BaScZn2 intermetallic (P4/mmm, No. 123), (110) slab, d_slab = 7.5 Å; optB88-vdW; calculated band gap: 0.00 eV
W2SiGe3 (Amm2, No. 38); r²SCAN; theoretical density: 11.35 g/cm^3; average nearest-neighbour interatomic distance: 2.637 Å; lattice parameter a: 4.315 Å; cell parameter along the b axis: 3.281 Å; c: 12.68 Å; average bond length from Si to its 10 closest atoms: 2.704 Å
Ca4Al2N (I41/amd); OFR2 (remark: doubtful: it includes the strain energy of another functional's geometry); formation energy from the elements: -0.56 eV atom⁻¹
Fe2TlS2 (iron thallium sulfide) (I4/mmm, No. 139), (100) slab, d_slab = 5.4 Å; PBEsol (remark: doubtful); vacuum work function: 4.19 eV
A15 Ti3Ir, zirconium at the iridium position, substituted fraction x = 1/8; r²SCAN+D3(BJ)+SOC; electronic DOS in a window of about ±0.4 eV centered on the Fermi energy: 1.220 states/eV per atom
TaWMo2Se8 (Imm2), Al substituting for Mo, 1 in 4; r²SCAN+D3(BJ); substitution energy E_sub: 2.80 eV
AuCu2Zn (P4/mmm), Ga substituting for Zn, 1 in 8; HSE06; electronic DOS in a window of about ±0.4 eV centered on the Fermi energy: 0.244 states/eV per atom
Hg8SeTe7 (P-42m, No. 111), antimony at the tellurium position (site 2 of 4), substituted fraction x = 1/14; r²SCAN+SOC (remark: doubtful: it includes the strain energy of another functional's geometry); substitution energy E_sub: 0.75 eV
KCoCl3 (potassium cobalt chloride) (P6_3/mmc, No. 194), (10-10) slab, d_slab = 17.7 Å; HSE06; calculated band gap: 4.04 eV
NbMn2S6 (niobium manganese sulfide) (C2/m, No. 12), two-dimensional crystal, 2-layer slab; HSE06+D3(BJ); calculated band gap: 0.00 eV
LaTiP2O8 (C2, No. 5), chlorine at the oxygen position (site 4 of 4), substituted fraction x = 1/32; HISS; calculated gap between the highest occupied and lowest unoccupied levels: 1.623 eV; total magnetic moment per cell: 5 Bohr magnetons; largest local magnetic moment (spin contribution): 1.341 Bohr magnetons
YIrGe (yttrium iridium germanide) (Pnma, No. 62), (110) slab, d_slab = 3.6 Å; HSE06; electronic DOS in a window of about ±0.2 eV centered on the Fermi energy: 0.302 states/eV per atom
beta-osmium tetraphosphide, (001) slab, d_slab = 11.7 Å; HSE06; electron affinity χ: 4.47 eV
SnTeS4 (C2/m), sheet, 3 layers; SG4; E_vac − E_VBM: 5.71 eV
Pb2ClF5 (I4mm, No. 107); HSE06; calculated band gap: 3.29 eV
B2 PdCu (Pm-3m, No. 221); HISS; electronic DOS in a window of about ±0.4 eV centered on the Fermi energy: 0.199 states/eV per atom
Sr3Au9Ag2 intermetallic (C2/m, No. 12), neutral strontium vacancy defect (16-fold site), 28 atoms per supercell; MS-B86bl; electronic DOS in a window of about ±0.4 eV centered on the Fermi energy: 0.301 states/eV per atom
HfZrSn (P4/nmm); MACE-MPA-0 (machine-learned potential); lowest zone-center optical phonon frequency (negative if imaginary): 62.19 cm-1
Ca3Sn2O7 (calcium tin oxide) (Cmc2_1, No. 36), nitrogen at the oxygen position (next to 2 Ca and 2 Sn), substituted fraction x = 1/14; DD-r²SCANH; calculated maximum gap around the Fermi energy: 3.943 eV; calculated gap between the highest occupied and lowest unoccupied levels: 3.943 eV; total magnetic moment per cell: 1 Bohr magnetons; largest local magnetic moment (spin contribution): 0.605 Bohr magnetons
HgZn2CdS4 (mercury zinc cadmium sulfide) (Pm, No. 6); vdW-DF3-opt1; formation energy from the elements: -0.64 eV atom⁻¹
Ca3RhIn3Ge2 (calcium rhodium indium germanide) (P-62m, No. 189), (10-10) slab, d_slab = 12.7 Å; PBEsol; vacuum work function: 3.22 eV
Ba2MoO4 (barium molybdenum oxide) (I4/mmm, No. 139); PBEsol+DMFT; largest persistent d-electron local moment in the paramagnet: 1.013 Bohr magnetons; max. d-shell μ_inst: 1.911 Bohr magnetons
Sc2InAl2N5 (scandium indium aluminum nitride) (Imm2, No. 44), (010) slab, d_slab = 8.8 Å; r²SCAN; electron affinity χ: 2.32 eV
HfZrNi4Cu6 intermetallic (Immm, No. 71); MACE-MPA-0 (machine-learned potential); bulk modulus K: 156 GPa